First-principles data

At the PET-OMat-S+D3(BJ) (machine-learned potential) level, NbOCl3 in P-421m (+3.6% uniaxial strain along [100]) shows a strain energy per atom of 0.906 meV per atom and a σ (uniaxial, tension positive) of 0.308 GPa.
At the PET-MAD-S 1.6 (machine-learned potential) level, an isolated sheet of NbTe2 (in-plane εxx = εyy = -1.2%) shows a strain energy per atom of 2.244 meV per atom and an average in-plane stress (tensile positive) of -0.764 N/m.
According to PET-OMAD-S (machine-learned potential), PbSrNb2O6 in P4/mmm, no. 123 (under biaxial strain of -2.4% in the (001) plane) has a strain energy per atom of 19.34 meV per atom and an average in-plane stress (tensile positive) of -10.60 GPa.
At the DFT (PBEsol) level, Rb2PdF6 in Fm-3m (-1% biaxial strain in the (001) plane) shows a strain energy per atom of 0.422 meV per atom and an average in-plane stress (tensile positive) of -0.324 GPa.
At the MACE-MPA-0 (machine-learned potential) level, CuGaO2 in R3m (+1.5% biaxial strain in the (0001) plane) shows a strain energy per atom of 4.342 meV per atom and an average in-plane stress (tensile positive) of 3.733 GPa.
According to GFN1-xTB (tight binding), Ga2AlAs3 in P-4m2 (+4.5% biaxial strain in the (110) plane) has a strain energy per atom of 20.46 meV per atom and an average in-plane stress (tensile positive) of 2.962 GPa.
According to PET-OMAD-S (machine-learned potential), ordered Ta0.6Nb0.4N in Amm2, no. 38 (under biaxial strain of +0.5% in the (001) plane) has a strain energy per atom of 1.025 meV per atom and an average in-plane stress (tensile positive) of 3.183 GPa.
At the SevenNet-0 (machine-learned potential) level, InAlSe3 in C2/m, no. 12 (+4.5% [100] uniaxial strain) shows a strain energy per atom of 3.850 meV per atom and a σ (uniaxial, tension positive) of 1.111 GPa.
According to MACE-MPA-0+D3(BJ) (machine-learned potential), brookite TiO2 in Pbca, no. 61 (under biaxial strain of +1.6% in the (010) plane) has a strain energy per atom of 4.437 meV per atom and an average in-plane stress (tensile positive) of 4.063 GPa.
According to PET-MAD-S 1.6 (machine-learned potential), NbMoN2 in P-3m1 (+2.4% biaxial strain in the (10-10) plane) has a strain energy per atom of 22.07 meV per atom and an average in-plane stress (tensile positive) of 14.28 GPa.
At the DFT-LDA level, ordered Zn0.25Cd0.25Hg0.5S0.5Te0.5 in P3m1, no. 156 (under biaxial strain of -1% in the (0001) plane) shows a strain energy per atom of 1.785 meV per atom and an average in-plane stress (tensile positive) of -0.974 GPa.
According to PET-OMat-S (machine-learned potential), YSc4GaN6 in Cm (+1% biaxial strain in the (100) plane) has a strain energy per atom of 2.867 meV per atom and an average in-plane stress (tensile positive) of 3.846 GPa.